DFT results

| compound | symmetry | system | functional | remark | result |
|---|---|---|---|---|---|
| Ge(100)-(2×1), with one SH and one H on each dimer, and every SH on the same side of the row | - | etch step (*Ge)2(*GeH)Ge(SH) + HF(g) + HF(g) → (*Ge)2(*GeH)GeF + HF(g) + H2S(g) (HF replacing SH, with a second HF as the proton's relay), at a site where one Ge atom starts bonded to S at 2.26, Ge at 2.45, Ge at 2.46, Ge at 2.50 Å, 1.28 nm² cell | HSE06-D3(BJ)//r2SCAN+rVV10 | not checked against measurements | co-adsorption energy of both molecules before reaction (negative if bound) -0.80 eV; E_rxn, isolated reactants to isolated products 0.34 eV; energy of the adsorbed products relative to the separated reactants, before desorption -0.42 eV; ΔE_des for both gaseous products 0.77 eV |
| delta-Al3Ni2 | #164 | - | r2SCAN + Boltzmann transport | this method missed its lab check | ρph along the a axis at 295 K 4.39 μΩ-cm; ρc(295 K), phonon-limited 6.38 μΩ-cm; phonon-limited electrical resistivity at 295 K, averaged over directions 4.89 μΩ-cm |
| β-Si3N4(0001) with NH2 and NH coverages of 6.0 and 6.0 nm⁻² | - | etch step (*N)2(*NH)Si(OCH3) + HF(g) + H2O(g) → (*N)2(*NH)SiF + CH3OH(g) + H2O(g) (HF replacing OCH3, with H2O as the proton's relay), in-plane cell area of 1.50 nm² | transition-state theory on RPBE//r2SCAN+rVV10 | r2SCAN+rVV10 missed its lab check on barriers; a lower path may exist | log10 of the rate constant in s⁻¹ for reaction from the adsorbed state at 25 °C -21.9; log10 of the rate constant in s⁻¹ for reaction from the adsorbed state at 250 °C -7.5; log10 of the rate constant in s⁻¹ for reaction from the adsorbed state at 600 °C 0.2 |
| cyclo[CH2CH2CH2CH2CH2] adsorbed on Si-terminated tetragonal MoSi2(112) | - | - | detailed balance with unit sticking on rev-vdW-DF2 | this method missed its lab check on binding energies | log₁₀ of the desorption rate coefficient in s⁻¹ at 200 °C 11.6; log₁₀ of the desorption rate coefficient in s⁻¹ at 300 °C 12.2; log₁₀ of the desorption rate coefficient in s⁻¹ at 400 °C 12.7 |
| gas-phase ligand exchange Cu(acac)2 + SiH2Cl2 → Cu(acac)Cl + SiH2ClOC(CH3)(CHC(CH3)(O)) | - | acac: acetylacetonate | ωB97M-V//ωB97X-D3(BJ) | - | Eckart transmission coefficient for the highest-energy transition state at 100 °C 1; Eckart transmission coefficient for the highest-energy transition state at 200 °C 1; Eckart transmission coefficient for the highest-energy transition state at 300 °C 1; Eckart transmission coefficient for the highest-energy transition state at 400 °C 1 |
| 3C-silicon carbide | - | Cd on the Si site, defects of charge -2 at 1×10²⁰ cm⁻³, 300 K, single-mode relaxation time approximation, no scattering by free electrons or holes | PBEsol (partly with r2SCAN force constants) + T-matrix and Boltzmann transport | the same calculation in r2SCAN missed its lab check on dopants that give free carriers; the defect's scattering is probably a little low; may not be converged in the phonon mesh; from a small supercell, whose images affect the defect strongly | phonon frequency at 50% cumulative lattice thermal conductivity 3.0 THz; MFP at the 50% point of the phonon thermal conductivity accumulation function 250 nm |
| Si–H bond scission by OH⁻(aq) in the SiGe model cluster Si(GeH3)F2–H | - | 3 extra explicit H2O, [etchant] = 1 M, associative pathway | r2SCAN-D4/SMD//B3LYP-D4 | this method missed its lab check; in ωB97M-V/SMD it lies below a neighboring minimum, so is no barrier from that side | free energy of the third transition state (2 hydrogen transfers) relative to the isolated reactants at 25 °C -4.8 kJ mol⁻¹ |
| gaseous HfCl2(NMe2)2 | - | - | PBE0-D3(BJ) | - | permanent dipole moment 3.58 D; E_HOMO -6.77 eV; computed energy difference between the LUMO and the HOMO 6.08 eV; zero-point vibrational correction 434.2 kJ mol⁻¹; S° at T = 298 K 514 J/(mol K); harmonic ν̃ of the most intense IR band 2988 1/cm |
| an O vacancy in amorphous Ga-Zn oxide (Ga:Zn = 1:5) | - | - | HSE06 (relaxed in HSE06) | a learned potential made the glass; not checked against measurements | σ_sites of the minimum single-hop vacancy hopping barrier, q = +2 0.39 eV |
| gas-phase reaction HfCp2(NEt2)2 → HfCp2(NEt2) + NEt2 | - | - | r2SCAN-D4//PBE0-D3(BJ) | not checked against measurements | bond dissociation enthalpy at 298 K 274.9 kJ mol⁻¹ |
| methylated amorphous SiO2 (a model of SiOCH), with 2.8 Si-CH3 and 1.4 OH per nm² | - | reaction O-H* + SiH2I2 → O-SiH2I* + HI at a full inhibitor layer of (dimethylamino)trimethylsilane (bound by SiMe3(NMe2) + H* → SiC3H9* + C2H7N; 0.7 per nm²), 1.45 nm² cell | r2SCAN+rVV10 | not checked against measurements; one patch of a glass that a learned potential made; the slab may have a lower form | transition-state energy relative to the separated reactants 0.81 eV; Ea from the adsorbed state 1.31 eV; transition-state destabilization by the inhibitor (positive if raised), inhibited minus uninhibited surface at their respective best sites 0.54 eV; ΔE_rxn (separated reactants → adsorbed products) -0.13 eV; ΔE, separated reactants → separated products 0.15 eV |
| Σ3 (11-1)/(-1-15)[1-10] asymmetric tilt GB in RhAl with the CsCl structure | - | - | PBEsol + Landauer transport | the same calculation in r2SCAN missed its lab check on pure metals' clean boundaries; may not be converged | Sharvin-corrected specific resistance 3.81 fΩ m²; R̄ (incident from (11-1) grain) 61.5 %; R̄ (incident from (-1-15) grain) 64.6 %; area-normalised Landauer conductance, G/A 0.1654 ×10¹⁵ S/m² |